DFT results

* rutile GeO2 (P42/mnm) with Mo/(Mo+Ge) = 2.08% (7.5×10²⁰ cm⁻³), periodic charge-neutral doping, pristine r2SCAN lattice constants, SOC not included: TASK on r²SCAN geometries (remark: not checked against measurements) mean energy of the second-lowest minority-spin Mo d level in the conduction band (above the valence band edge) 4.74 eV, bottom of the second-lowest minority-spin Mo d level in the conduction band (above the valence band edge) 4.72 eV, top of the second-lowest minority-spin Mo d level in the conduction band (above the valence band edge) 4.75 eV, filling of the second-lowest minority-spin Mo d level in the conduction band 0.0 %, share on Mo of the second-lowest minority-spin Mo d level in the conduction band 68 %